DFT results

Compound & Symmetry & System & Functional & Remark & Result \\
\hline
zincblende Ge0.5Si0.5 & - & nickel interstitial (Ni_i), RTA, T = 300 K, defect concentration 1×10²⁰ cm⁻³, charge state 0, ordered model & PBEsol (partly with r²SCAN force constants) + T-matrix and Boltzmann transport & the same calculation in r2SCAN missed its lab check; the real, disordered material conducts heat much less well; rough, as an atom is too loosely held to be harmonic & phonon frequency at 50% cumulative lattice thermal conductivity 1.3 THz; phonon mean free path Λ corresponding to a normalized cumulative thermal conductivity of 50% 910 nm \\
a-InZnO (In:Zn = 1:2) & - & O atom (bonded to 2 In and 2 Zn at 1.91 to 2.36 Å), defect-free, melt-quenched sample 1 & r²SCAN with semicore states & such values missed their lab check; a learned potential made the glass & ¹⁷O NMR quadrupolar coupling parameter C_Q 2.27 MHz \\
CF4 on the hydroxylated (-111) facet of monoclinic-phase HfO2 bearing both terminal (2.3 nm⁻²) and bridging (2.3 nm⁻²) OH & - & non-dissociative adsorption, θ = 0.76 nm⁻² & rev-vdW-DF2//r²SCAN+rVV10 & not checked against measurements & adsorption energy E_ads (negative = exothermic) -0.24 eV \\
reaction H2* + Br* → HBr* + H* on Al-terminated Al3Ti(110) & - & - & harmonic transition-state theory on rev-vdW-DF2 & this method missed its lab check on barriers; DFT didn't follow the whole path & log₁₀(k1/s⁻¹), forward step, per site with θ = 1 for each adsorbed reactant, T = 200 °C -3.4; log₁₀(k1/s⁻¹), forward step, per site with θ = 1 for each adsorbed reactant, T = 300 °C -1.2; log₁₀(k1/s⁻¹), forward step, per site with θ = 1 for each adsorbed reactant, T = 400 °C 0.4; log10 of the reverse rate constant in s⁻¹ at 300 °C, per site at unit coverages 11.5 \\
pristine ruthenium (0001) substrate & - & C atom (bonded to O and 2 C, and to Ru of the surface; C-O 1.39 Å, C-C 1.47 to 1.52 Å, C-surface Ru 2.19 Å) of intact adsorbed hexafluoroacetylacetone (enol), surface coverage 0.99 nm⁻² & r²SCAN+rVV10 & - & vertical position with respect to the top non-H surface atom prior to adsorption 2.0 Å \\
gaseous Ta(CH3)3Cl2 & - & - & ωB97X-D3(BJ) & - & dipole moment 0.05 D \\
indium gallium zinc oxide & P2/m, no. 10 & nitrogen–nitrogen complex (N_O–N_O), row-type Ga/Zn arrangement, net charge: +2, defect symmetry: C1 & RPBE at r²SCAN's lattice & the ground state's spin is unsure & length of the defect's N-N bond 1.301 Å \\
polar orthorhombic (Pca21) ZrO2 with La on 3.12% of the cation sites and F on 1.56% of the anion sites & - & fully relaxed Zr31LaO63F supercell, one special quasi-random structure & r²SCAN+rVV10 & - & average Z*_Born(La) 4.34 e; average Z*_Born(Zr) 5.36 e; average Z*_Born(O) -2.68 e; average Z*_Born(F) -1.62 e \\